DFT results

| Crystal | System | Theory | Remark | Result |
|---|---|---|---|---|
| monoclinic HfO2 | Hf_i defect, net spin 1 μB at charge +1 and 0 μB at charge 0, in a metastable form at charge +1 | DD-r2SCAN | - | configuration-coordinate difference ΔQ between the q = +1 and q = 0 equilibrium geometries 3.05 amu^½ Å; largest shift in atomic position between the relaxed +1 and 0 charge states 0.14 Å |
| Si | Pt_Si–Ga_Si center, net spin 1 μB at charge 0 and 0 μB at charge -1 | DD-r2SCAN | the spin is unsure | configuration-coordinate difference ΔQ between the q = 0 and q = -1 equilibrium geometries 2.85 amu^½ Å; largest shift in atomic position between the relaxed 0 and -1 charge states 0.15 Å |